Computed values

r²SCAN+rVV10 gives Sn4TiO10 (P-1) a theoretical VBM–CBM gap of 2.63 eV.